ωB97M-V/SMD//B3LYP-D4 predicts that aqueous Si–Si oxidation with HO₂⁻ as the oxidant at the SiF₂-Si edge unit of a Si(100) cluster model (ten-atom Si cage, dangling bonds saturated with hydrogen) (stepwise oxidation mechanism, 3 additional explicit waters, etchant concentration 1 mol/L) (remark: this method missed its lab check; the change with temperature is unreliable; rough, as its top isn't a saddle) has a Gibbs energy of activation at 80 °C taken as the largest increase from the reactants or any preceding minimum of 36.3 kJ/mol and a log10 of the Eyring rate constant per bond (s⁻¹) at 80 °C and 1 M etchant of 7.5.
ωB97M-V/SMD//B3LYP-D4 gives the aqueous oxidation of the Si-Ge bond of Si(GeH3)(OH)2-GeH3 (a cluster model of SiGe) by H2O2 with H3O⁺ (3 further explicit waters, etchant at 1 mol/L, its parts already together, multistep oxidation) (remark: this method missed its lab check; the change with temperature is unreliable; ωB97M-V's barriers for Ge and SiGe are far above those from measured etch rates) a Gibbs energy of activation at 80 °C taken as the largest increase from the reactants or any preceding minimum of 90.9 kJ/mol and a decadic logarithm of the Eyring–Polanyi rate per bond in s⁻¹ at 80 °C with the pre-formed etchant complex at 1 mol dm⁻³ of -0.6.
ωB97M-V/SMD//B3LYP-D4 predicts that the aqueous cleavage of the Si-F bond of SiH(SiH3)2-F (a cluster model of silicon after a halogen's etch) by acid hydrolysis with H3O⁺ (3 further explicit waters, etchant at 1 mol/L, associative path) (remark: this method missed its lab check; the change with temperature is unreliable; probably too high, as the hydronium must stay beside the bond) has a Gibbs energy of activation at 80 °C taken as the largest increase from the reactants or any preceding minimum of 98.4 kJ/mol, a log10 of the Eyring rate constant per bond (s⁻¹) at 80 °C and 1 M etchant of -1.7, a Gibbs energy of activation at 160 °C taken as the largest increase from the reactants or any preceding minimum of 114.6 kJ/mol and a log10 of the Eyring rate constant per bond (s⁻¹) at 160 °C and 1 M etchant of -0.9.
ωB97M-V/SMD//B3LYP-D4 gives the aqueous cleavage of the Si-N bond of Si(OH)2-NH in the ring Si(OH)2NH(SiH2NH)2 (a cluster model of silicon nitride) by HF with H3O⁺ (3 further explicit waters, etchant at 1 mol/L, its parts already together, associative path) (remark: this method missed its lab check; the change with temperature is unreliable; ωB97M-V's Si-N barriers are far below those from measured etch rates) a Gibbs energy of activation at 80 °C taken as the largest increase from the reactants or any preceding minimum of 31.5 kJ/mol and a decadic logarithm of the Eyring–Polanyi rate per bond in s⁻¹ at 80 °C with the pre-formed etchant complex at 1 mol dm⁻³ of 8.2.
ωB97M-V/SMD//B3LYP-D4 predicts that Si–Si bond oxidation by H₂O₂ in water (SiH₂(OH)-Si(SiH₃)(GeH₃)₂ cluster model of SiGe) (stepwise oxidation mechanism, 3 additional explicit waters, etchant concentration 1 mol/L) (remark: this method missed its lab check; the change with temperature is unreliable) has a Gibbs energy of activation at 80 °C taken as the largest increase from the reactants or any preceding minimum of 100.5 kJ/mol and a log10 of the Eyring rate constant per bond (s⁻¹) at 80 °C and 1 M etchant of -2.0.
ωB97M-V/SMD//B3LYP-D4 predicts that Si–Si bond oxidation in Si(SiH₃)₃-SiH₃ (Si cluster model) by aqueous HO₂⁻ (stepwise oxidation mechanism, 3 additional explicit waters, etchant concentration 1 mol/L) (remark: this method missed its lab check; the change with temperature is unreliable) has a Gibbs energy of activation at 80 °C taken as the largest increase from the reactants or any preceding minimum of 47.5 kJ/mol and a log10 of the Eyring rate constant per bond (s⁻¹) at 80 °C and 1 M etchant of 5.8.
ωB97M-V/SMD//B3LYP-D4 predicts that water attack that cleaves the Zr–N bond of the oxidized zirconium nitride surface model ZrF₃-NHZr(OH)₃ in an aqueous medium (3 extra explicit H2O, pure water, hydrolysis reaction) (remark: this method missed its lab check; the change with temperature is unreliable; the metal has fewer neighbors than in many solids, so may react far more easily than its film; the metal may hold too few waters; ωB97M-V's barriers on metals are below measured ones; forms with a further bridge, which can be much lower, were left out) has a Gibbs energy of activation at 80 °C taken as the largest increase from the reactants or any preceding minimum of 77.8 kJ/mol, a log₁₀(k_TST/s⁻¹) per bond (pure H₂O, 80 °C) of 1.4, a Gibbs energy of activation at 160 °C taken as the largest increase from the reactants or any preceding minimum of 78.3 kJ/mol and a log₁₀(k_TST/s⁻¹) per bond (pure H₂O, 160 °C) of 3.5.
ωB97M-V/SMD//B3LYP-D4 predicts that aqueous-phase OH⁻ attack cleaving the Si–O linkage of a SiF₃-OAs(OH)₂ cluster representing arsenic-doped oxide (extra explicit waters: 3, etchant: 1 M, mechanism: associative) (remark: this method missed its lab check; the change with temperature is unreliable) has a Gibbs energy of activation at 80 °C taken as the largest increase from the reactants or any preceding minimum of 67.9 kJ/mol and a log10 of the Eyring rate constant per bond (s⁻¹) at 80 °C and 1 M etchant of 2.8.
ωB97M-V/SMD//B3LYP-D4 predicts that the oxidation of the Si–Ge bond in SiH₂(GeH₃)-GeH₃ (a cluster model of SiGe) by aqueous H₂O₂ in the presence of NH₃ (microsolvated by 3 additional waters, 1 M etchant with its components preassociated, oxidation via a stepwise route) (remark: this method missed its lab check; the change with temperature is unreliable; ωB97M-V's barriers for Ge and SiGe are far above those from measured etch rates) has a Gibbs energy of activation at 80 °C taken as the largest increase from the reactants or any preceding minimum of 101.4 kJ/mol and a decadic logarithm of the Eyring–Polanyi rate per bond in s⁻¹ at 80 °C with the pre-formed etchant complex at 1 mol dm⁻³ of -2.1.
ωB97M-V/SMD//B3LYP-D4 gives the aqueous cleavage of the Si-O bond of Si(CH3)-O at a corner of the cage Si4O6, whose other corners bear H (a cluster model of a low-k organosilicate) by H3PO4 (3 further explicit waters, etchant at 1 mol/L, associative path) (remark: this method missed its lab check; the change with temperature is unreliable) a Gibbs energy of activation at 80 °C taken as the largest increase from the reactants or any preceding minimum of 83.7 kJ/mol, a log10 of the Eyring rate constant per bond (s⁻¹) at 80 °C and 1 M etchant of 0.5, a Gibbs energy of activation at 160 °C taken as the largest increase from the reactants or any preceding minimum of 101.0 kJ/mol and a log10 of the Eyring rate constant per bond (s⁻¹) at 160 °C and 1 M etchant of 0.8.
ωB97M-V/SMD//B3LYP-D4 gives the aqueous cleavage of the Zn-O bond of Zn(OH)(H2O)2-OGa(OH)2(H2O) (a cluster model of an oxide of In, Ga, Zn or Sn, such as IGZO or ITO) by HF2⁻ (3 further explicit waters, etchant at 1 mol/L, a path on which the metal first binds the new group) (remark: this method missed its lab check; the change with temperature is unreliable; the metal has fewer neighbors than in many solids, so may react far more easily than its film; the metal may hold too few waters; ωB97M-V's barriers on metals are below measured ones; forms with a further bridge, which can be much lower, were left out) a Gibbs energy of activation at 80 °C taken as the largest increase from the reactants or any preceding minimum of 14.1 kJ/mol and a log10 of the Eyring rate constant per bond (s⁻¹) at 80 °C and 1 M etchant of 10.8.
ωB97M-V/SMD//B3LYP-D4 gives the aqueous cleavage of the Zr-O bond of Zr(OH)3-OSi(OH)3 (a cluster model of a silicate of Zr) by acid hydrolysis with H3O⁺ (3 additional explicit water molecules, 1 M etchant, hydrolysis) (remark: this method missed its lab check; the change with temperature is unreliable; the metal has fewer neighbors than in many solids, so may react far more easily than its film; the metal may hold too few waters; ωB97M-V's barriers on metals are below measured ones; forms with a further bridge, which can be much lower, were left out) a Gibbs energy of activation at 80 °C taken as the largest increase from the reactants or any preceding minimum of 65.2 kJ/mol, a log10 of the Eyring rate constant per bond (s⁻¹) at 80 °C and 1 M etchant of 3.2, a Gibbs energy of activation at 160 °C taken as the largest increase from the reactants or any preceding minimum of 67.7 kJ/mol and a log10 of the Eyring rate constant per bond (s⁻¹) at 160 °C and 1 M etchant of 4.8.
ωB97M-V/SMD//B3LYP-D4 gives Zr-N cleavage by aqueous OH⁻ etchant on surface-oxidized Zr nitride (surface cluster model Zr(OH)₃-NHZr(OH)₃) (3 additional explicit water molecules, 1 M etchant, hydrolysis) (remark: this method missed its lab check; the change with temperature is unreliable; rough, as its top isn't a saddle; the metal has fewer neighbors than in many solids, so may react far more easily than its film; the metal may hold too few waters; ωB97M-V's barriers on metals are below measured ones; forms with a further bridge, which can be much lower, were left out) a Gibbs energy of activation at 80 °C taken as the largest increase from the reactants or any preceding minimum of 44.5 kJ/mol and a log10 of the Eyring rate constant per bond (s⁻¹) at 80 °C and 1 M etchant of 6.3.
ωB97M-V/SMD//B3LYP-D4 predicts that the H₃PO₄-aided aqueous reaction of water with the SiCN model cluster Si(CH₃)₂(NH₂)-NHSiH₃ that breaks the Si–N bond (extra explicit waters: 3, etchant: 1 M, mechanism: associative) (remark: this method missed its lab check; the change with temperature is unreliable; ωB97M-V's Si-N barriers are far below those from measured etch rates) has a Gibbs energy of activation at 80 °C taken as the largest increase from the reactants or any preceding minimum of 45.5 kJ/mol, a log10 of the Eyring rate constant per bond (s⁻¹) at 80 °C and 1 M etchant of 6.1, a Gibbs energy of activation at 160 °C taken as the largest increase from the reactants or any preceding minimum of 56.3 kJ/mol and a log10 of the Eyring rate constant per bond (s⁻¹) at 160 °C and 1 M etchant of 6.2.
ωB97M-V/SMD//B3LYP-D4 gives the H₃PO₄-aided aqueous reaction of water with the SiCN model cluster Si(CH₃)(NH₂)₂-NHSiH₃ that breaks the Si–N bond (extra explicit waters: 3, etchant: 1 M, mechanism: associative) (remark: this method missed its lab check; the change with temperature is unreliable; probably overstates the barrier, as another protonated group would leave first; ωB97M-V's Si-N barriers are far below those from measured etch rates) a Gibbs energy of activation at 80 °C taken as the largest increase from the reactants or any preceding minimum of 46.0 kJ/mol, a log10 of the Eyring rate constant per bond (s⁻¹) at 80 °C and 1 M etchant of 6.1, a Gibbs energy of activation at 160 °C taken as the largest increase from the reactants or any preceding minimum of 47.8 kJ/mol and a log10 of the Eyring rate constant per bond (s⁻¹) at 160 °C and 1 M etchant of 7.2.
ωB97M-V/SMD//B3LYP-D4 predicts that the HF-facilitated splitting of the Si–N linkage of Si(OH)₃-NH₂ (a molecular model of silicon nitride) by water in aqueous media (extra explicit waters: 3, etchant: 1 M, mechanism: associative) (remark: this method missed its lab check; the change with temperature is unreliable; another path, with a much lower barrier, may be taken instead; ωB97M-V's Si-N barriers are far below those from measured etch rates) has a Gibbs energy of activation at 80 °C taken as the largest increase from the reactants or any preceding minimum of 24.9 kJ/mol and a log10 of the Eyring rate constant per bond (s⁻¹) at 80 °C and 1 M etchant of 9.2.
ωB97M-V/SMD//B3LYP-D4 predicts that the aqueous cleavage of the Si-O bond of Si(OSiH3)2(SiH3)-OSiH3 (a cluster model of silicon's native oxide) by acid hydrolysis with H3O⁺ (3 further explicit waters, etchant at 1 mol/L, associative path) (remark: this method missed its lab check; the change with temperature is unreliable; probably too high, as the hydronium must stay beside the bond) has a Gibbs energy of activation at 80 °C taken as the largest increase from the reactants or any preceding minimum of 108.6 kJ/mol, a log10 of the Eyring rate constant per bond (s⁻¹) at 80 °C and 1 M etchant of -3.2, a Gibbs energy of activation at 160 °C taken as the largest increase from the reactants or any preceding minimum of 125.3 kJ/mol and a log10 of the Eyring rate constant per bond (s⁻¹) at 160 °C and 1 M etchant of -2.2.
ωB97M-V/SMD//B3LYP-D4 gives the Ge–Ge bond-breaking reaction between water and Ge(SiH₃)₂(OH)-GeH₃ (a cluster representing SiGe) under aqueous conditions (3 additional explicit water molecules, pure water, associative mechanism) (remark: this method missed its lab check; the change with temperature is unreliable; ωB97M-V's barriers for Ge and SiGe are far above those from measured etch rates) a Gibbs energy of activation at 80 °C taken as the largest increase from the reactants or any preceding minimum of 154.8 kJ/mol, a log₁₀(k_TST/s⁻¹) per bond (pure H₂O, 80 °C) of -10.0, a Gibbs energy of activation at 160 °C taken as the largest increase from the reactants or any preceding minimum of 168.9 kJ/mol and a log₁₀(k_TST/s⁻¹) per bond (pure H₂O, 160 °C) of -7.4.
ωB97M-V/SMD//B3LYP-D4 gives the aqueous cleavage of the Si-Sb bond of SiH2(OH)-SbH2 (a cluster model of antimony-doped silicon) by HF2⁻ (extra explicit waters: 3, etchant: 1 M, mechanism: associative) (remark: this method missed its lab check; the change with temperature is unreliable; the vibrations don't confirm a saddle) a Gibbs energy of activation at 80 °C taken as the largest increase from the reactants or any preceding minimum of 57.7 kJ/mol and a log10 of the Eyring rate constant per bond (s⁻¹) at 80 °C and 1 M etchant of 4.3.
ωB97M-V/SMD//B3LYP-D4 predicts that the aqueous cleavage of the Si-O bond of Si(CH3)3-OSi(OH)3 (a cluster model of a silylated oxide or low-k film) by H3PO4 (3 additional explicit water molecules, 1 M etchant, direct pathway without adduct formation) (remark: this method missed its lab check; the change with temperature is unreliable) has a Gibbs energy of activation at 80 °C taken as the largest increase from the reactants or any preceding minimum of 114.1 kJ/mol, a log10 of the Eyring rate constant per bond (s⁻¹) at 80 °C and 1 M etchant of -4.0, a Gibbs energy of activation at 160 °C taken as the largest increase from the reactants or any preceding minimum of 130.5 kJ/mol and a log10 of the Eyring rate constant per bond (s⁻¹) at 160 °C and 1 M etchant of -2.8.
ωB97M-V/SMD//B3LYP-D4 predicts that the aqueous cleavage of the Hf-O bond of HfF3-OSi(OH)3 (a cluster model of a silicate of Hf) by OH⁻ (3 further explicit waters, etchant at 1 mol/L, hydrolysis) (remark: this method missed its lab check; the change with temperature is unreliable; rough, as its top isn't a saddle; the metal has fewer neighbors than in many solids, so may react far more easily than its film; the metal may hold too few waters; ωB97M-V's barriers on metals are below measured ones; forms with a further bridge, which can be much lower, were left out) has a Gibbs energy of activation at 80 °C taken as the largest increase from the reactants or any preceding minimum of 56.7 kJ/mol and a log10 of the Eyring rate constant per bond (s⁻¹) at 80 °C and 1 M etchant of 4.5.
ωB97M-V/SMD//B3LYP-D4 predicts that neutral Ga–N bond hydrolysis in GaCl₂(H₂O)–NH₂ (GaN cluster model) in water (3 extra explicit H2O, pure water, hydrolysis reaction) (remark: this method missed its lab check; the change with temperature is unreliable; the metal has fewer neighbors than in many solids, so may react far more easily than its film; the metal may hold too few waters; ωB97M-V's barriers on metals are below measured ones) has a Gibbs energy of activation at 80 °C taken as the largest increase from the reactants or any preceding minimum of 57.4 kJ/mol, a log₁₀(k_TST/s⁻¹) per bond (pure H₂O, 80 °C) of 4.4, a Gibbs energy of activation at 160 °C taken as the largest increase from the reactants or any preceding minimum of 69.4 kJ/mol and a log₁₀(k_TST/s⁻¹) per bond (pure H₂O, 160 °C) of 4.6.
ωB97M-V/SMD//B3LYP-D4 predicts that the Si–C cleavage reaction Si(OH)₃–CH₃ + 2 HF in water (cluster model of low-k OSG) (associative mechanism, 3 additional explicit waters, preformed etchant complex at 1 mol/L) (remark: this method missed its lab check; the change with temperature is unreliable) has a Gibbs energy of activation at 80 °C taken as the largest increase from the reactants or any preceding minimum of 179.5 kJ/mol and a decadic logarithm of the Eyring–Polanyi rate per bond in s⁻¹ at 80 °C with the pre-formed etchant complex at 1 mol dm⁻³ of -13.7.
ωB97M-V/SMD//B3LYP-D4 predicts that the oxidation of the Si–H bond in the silicon cluster model Si(SiH₃)₂(OH)–H by HO₂⁻ in aqueous solution (stepwise oxidation mechanism, 3 additional explicit waters, etchant concentration 1 mol/L) (remark: this method missed its lab check; the change with temperature is unreliable) has a Gibbs energy of activation at 80 °C taken as the largest increase from the reactants or any preceding minimum of 63.3 kJ/mol and a log10 of the Eyring rate constant per bond (s⁻¹) at 80 °C and 1 M etchant of 3.5.